crystal, space group, theory, remark, energy of mixing from GeSi3C3Sn and PbSi3C3Sn in the Pm structure [meV/atom]
PbGeSi6C6Sn2, "Pm, no. 6", AM05, doubtful: it includes the strain energy of another functional's geometry, 12.71